{"formula": "Ge4Hf2Ta3", "sg": "P21/c", "case": "neutral Ge-on-Ta antisite (Ge_{Ta}) (14-fold site), 36 atoms per supercell, pure elements as reference", "xc": "DFT (PBEsol)", "formation energy [eV]": 3.59}
{"formula": "N4TaW3", "sg": "Pmm2", "case": "neutral Ta monovacancy (V_{Ta}), 32 atoms per supercell, pure elements as reference", "xc": "DFT (PBEsol)", "formation energy [eV]": 0.69}
{"formula": "TiCoAl", "sg": "Cmcm", "case": "neutral Ti vacancy, 36-atom cell, from the pure elements", "xc": "DFT-LDA", "remark": "doubtful: it includes the strain energy of another functional's geometry", "formation energy [eV]": 3.06}
{"formula": "MgAl2Se4", "sg": "P-42m", "case": "neutral Al-on-Mg antisite, 28-atom cell, from the pure elements", "xc": "DFT (PBEsol)", "formation energy [eV]": 2.15}
{"formula": "HNi2", "sg": "P-3m1", "case": "neutral C interstitial (C_{i}), 27-site supercell, μ_Ni at the Ni-rich limit", "xc": "HSE06 hybrid DFT", "remark": "doubtful: it includes the strain energy of another functional's geometry", "formation energy [eV]": -0.01}
{"formula": "CGe7", "sg": "P-43m", "case": "neutral C monovacancy (V_{C}), 32-site supercell, μ_C at the C-rich limit", "xc": "rSCAN", "remark": "doubtful: it includes the strain energy of another functional's geometry", "formation energy [eV]": 0.10}
{"formula": "Zr4PdAu", "sg": "P4/mmm", "case": "neutral Au-on-Pd antisite, 24-atom cell, from the pure elements", "xc": "N12", "remark": "doubtful: it includes the strain energy of another functional's geometry", "formation energy [eV]": 0.30}
{"formula": "Ac2ClNO", "sg": "P3m1", "case": "neutral Ac monovacancy (V_{Ac}) (next to 1 N and 3 O), 30 atoms per supercell, pure elements as reference", "xc": "r2SCAN meta-GGA", "formation energy [eV]": 8.61}
{"formula": "Ca2Ni3P4", "sg": "P-4m2", "case": "neutral Ni monovacancy (V_{Ni}) (site 3 of 3), 36 atoms per supercell, pure elements as reference", "xc": "r2SCAN meta-GGA", "formation energy [eV]": 1.21}
{"formula": "Pt2Rh5", "sg": "I4/mmm", "case": "neutral Rh monovacancy (V_{Rh}) (site 3 of 3), 35-site supercell, μ_Rh at the Rh-rich limit", "xc": "r2SCAN meta-GGA", "formation energy [eV]": 1.88}
{"formula": "Hg2S3Se3Zn4", "sg": "P1", "case": "neutral Hg monovacancy (V_{Hg}) (next to 4 S), 24 atoms per supercell, pure elements as reference", "xc": "PET-OMat-S (machine-learned potential)", "formation energy [eV]": 2.37}
{"formula": "CY5", "sg": "R-3m", "case": "neutral C monovacancy (V_{C}), 24-site supercell, μ_Y at the Y-rich limit", "xc": "DFT (PBEsol)", "formation energy [eV]": 0.30}
{"formula": "TaNb4VC3", "sg": "P3m1", "case": "neutral Ta-on-V antisite, 36-atom cell, from the pure elements", "xc": "TM", "remark": "doubtful: it includes the strain energy of another functional's geometry", "formation energy [eV]": -0.45}
{"formula": "Mo2RuTe4", "sg": "P1", "case": "neutral Ru monovacancy (V_{Ru}) (site 2 of 2), 28 atoms per supercell, pure elements as reference", "xc": "DFT (PBEsol)", "formation energy [eV]": 2.29}
{"formula": "In3Mg12Pt", "sg": "P4/mmm", "case": "neutral Pt interstitial (Pt_{i}), 32 atoms per supercell, pure elements as reference", "xc": "r2SCAN meta-GGA", "formation energy [eV]": -0.65}
{"formula": "Hf5N4Ti2Zr", "sg": "P1", "case": "neutral Ti monovacancy (V_{Ti}), 36 atoms per supercell, pure elements as reference", "xc": "DFT (PBEsol)", "formation energy [eV]": 3.97}
{"formula": "Lu2Si2O7 (lutetium disilicate)", "sg": "P21/c", "case": "neutral Si monovacancy (V_{Si}), 44 atoms per supercell, pure elements as reference", "xc": "r2SCAN meta-GGA", "formation energy [eV]": 15.69}
{"formula": "MgCd4Se2Te3", "sg": "Cm", "case": "neutral Cd vacancy (next to 3 Se and 1 Te), 30-atom cell, from the pure elements", "xc": "DFT (PBEsol)", "remark": "doubtful", "formation energy [eV]": 3.18}
{"formula": "elpasolite-type F6FeK2Li", "sg": "Fm-3m", "case": "neutral Fe monovacancy (V_{Fe}), 40 atoms per supercell, pure elements as reference", "xc": "HSE06 hybrid DFT", "remark": "doubtful: it includes the strain energy of another functional's geometry", "formation energy [eV]": 14.66}
{"formula": "Ge3HfLa2Rh4", "sg": "P-4m2", "case": "neutral Hf interstitial (Hf_{i}), 30 atoms per supercell, pure elements as reference", "xc": "optB88-vdW", "remark": "doubtful: it includes the strain energy of another functional's geometry", "formation energy [eV]": 3.45}
{"formula": "AgO4PtSc", "sg": "Imma", "case": "neutral Ag monovacancy (V_{Ag}), 28 atoms per supercell, pure elements as reference", "xc": "r2SCAN meta-GGA", "formation energy [eV]": 1.22}
{"formula": "OSeTe", "sg": "P21/m", "case": "neutral Te monovacancy (V_{Te}), 24 atoms per supercell, pure elements as reference", "xc": "rVV10", "remark": "doubtful: the cell's symmetry or starting geometry may have kept it from a lower structure", "formation energy [eV]": 2.26}
{"formula": "Cd2Se3TeZn2", "sg": "Pm", "case": "neutral Cd-on-Te antisite (Cd_{Te}) (next to 1 Cd and 3 Zn), 32 atoms per supercell, pure elements as reference", "xc": "r2SCAN meta-GGA", "formation energy [eV]": 3.28}
{"formula": "Hf4IrZn3", "sg": "Pmmm", "case": "neutral Ir-on-Hf antisite (next to 8 Zn), 32-atom cell, from the pure elements", "xc": "DFT (PBEsol)", "formation energy [eV]": 0.75}
{"formula": "ordered Mg2.5Zn0.5In", "sg": "C2/m", "case": "neutral Zn-on-In antisite (Zn_{In}), 32 atoms per supercell, pure elements as reference", "xc": "PET-OMAD-S (machine-learned potential)", "formation energy [eV]": 0.23}
{"formula": "AlCa5Ga2", "sg": "Fmmm", "case": "neutral He interstitial (He_{i}), 32 atoms per supercell, pure elements as reference", "xc": "r²SCAN+SOC", "remark": "doubtful: it includes the strain energy of another functional's geometry", "formation energy [eV]": 0.53}
{"formula": "Zr3Ta2AlC2", "sg": "P3m1", "case": "neutral Ta vacancy (site 1 of 2), 32-atom cell, from the pure elements", "xc": "r2SCAN meta-GGA", "formation energy [eV]": 3.39}
{"formula": "FeLa2NaO6", "sg": "R-3", "case": "neutral H interstitial (H_{i}), 30 atoms per supercell, pure elements as reference", "xc": "r2SCAN meta-GGA", "formation energy [eV]": -0.13}
{"formula": "Nb2S7SeSn2", "sg": "P3m1", "case": "neutral S-on-Sn antisite (S_{Sn}) (site 2 of 2), 36 atoms per supercell, pure elements as reference", "xc": "rVV10", "formation energy [eV]": 2.33}
{"formula": "Ag6BaP2", "sg": "P4/mmm", "case": "neutral Ag monovacancy (V_{Ag}) (14-fold site), 36 atoms per supercell, pure elements as reference", "xc": "r2SCAN meta-GGA", "formation energy [eV]": 0.92}
{"formula": "CTaTi", "sg": "P3m1", "case": "neutral Ti-on-Ta antisite (Ti_{Ta}), 27 atoms per supercell, pure elements as reference", "xc": "DFT-LDA", "remark": "doubtful: it includes the strain energy of another functional's geometry", "formation energy [eV]": -0.02}
{"formula": "Nb2Si6W", "sg": "C222", "case": "neutral W monovacancy (V_{W}), 36 atoms per supercell, pure elements as reference", "xc": "r2SCAN meta-GGA", "formation energy [eV]": 3.15}